Computed values

At the r2SCAN level, FeTa₃S₆ in No. 182 shows an average volume per atom of 17.8 A^3/atom.